formula & system & method & remark & reactive adsorption energy from the gas (negative if exothermic) [eV] \\
\hline
InMe3 adsorbed on Si(111), with one Cl on each top Si atom & coverage 0.87 per nm², reacted: split into InC2H6Cl (with Cl from the surface, unbound) and CH3 (on Si), 1 In-C bond opened & ωB97M-V//r²SCAN+rVV10 & not checked against measurements; other products may be lower & -1.54 \\
hexafluorobutadiene adsorbed on amorphous SiO2 with 4.1 Si-CH3 per nm² & coverage 0.69 per nm², reacted: split into C5H3F5 (with CH3 from the surface, unbound) and F (on Si), 1 C-F bond opened and 1 C-C bond formed & rev-vdW-DF2//r²SCAN+rVV10 & not checked against measurements; one small patch, and a learned potential made the glass; other products may be lower & -2.95 \\
CH2 adsorbed on hydroxylated monoclinic HfO2(-111), with 2.3 terminal OH and 2.3 bridging OH per nm² & coverage 0.76 per nm², reacted: CH3 (with H from the surface, on O) & RPBE-D3//r²SCAN+rVV10 & not checked against measurements; other products may be lower & -3.85 \\
SiH4 adsorbed on bare amorphous Al2O3 & coverage 0.90 per nm², reacted: split into SiH3 (on O) and H (on Al), 1 Si-H bond opened & ωB97M-V//r²SCAN+rVV10 & not checked against measurements; one small patch, and a learned potential made the glass; other products may be lower & -1.47 \\
ClF3 adsorbed on the clean Ru(0001) surface & coverage 0.99 per nm², reacted: split into Cl (on Ru) and 3 × F (on Ru), 3 Cl-F bonds opened & rev-vdW-DF2 & the same calculation in r2SCAN+rVV10 missed its lab check & -9.48 \\
AlMe3 adsorbed on bare Si0.5Ge0.5(100), with buckled dimers (p(2×2)) & coverage 0.82 per nm², reacted: split into AlC2H6 (on Ge and Si) and CH3 (on Si), 1 Al-C bond opened & ωB97M-V//r²SCAN+rVV10 & the same calculation in r2SCAN+rVV10 missed its lab check; one random arrangement of the alloy; counts from the monomer, though the vapour can be largely dimers & -2.47 \\
F2 adsorbed on amorphous Si3N4 with 4.3 NH2 and 4.3 NH per nm² & coverage 0.86 per nm², reacted: split into 2 × F (on Si), 1 F-F bond opened & HSE06-D3//r²SCAN+rVV10 & not checked against measurements; one small patch, and a learned potential made the glass; the surface is metastable, as it has a lower form & -5.50 \\